First-principles data

DFT-PBE gives a neutral B interstitial in KIr4O8 [I4/m] (26-atom cell) an electronic density of states near the Fermi level (within about 0.4 eV) of 0.463 states/eV per atom.
RPBE gives Ti3InO6 [R3] an electronic density of states near the Fermi level (within about 0.4 eV) of 0.544 states/eV per atom, a spin polarization near EF of 75.52 % and a largest on-site spin moment of 0.954 μ_B.
DFT-PBEsol predicts that ScTiC2 [R-3m] has an electronic density of states near the Fermi level (within about 0.4 eV) of 0.417 states/eV per atom.
DFT-PBEsol predicts that MnCoSb6 [C2/m] has an electronic density of states near the Fermi level (within about 0.4 eV) of 0.467 states/eV per atom, a spin polarization near EF of -72.08 % and a largest on-site spin moment of 2.066 μ_B.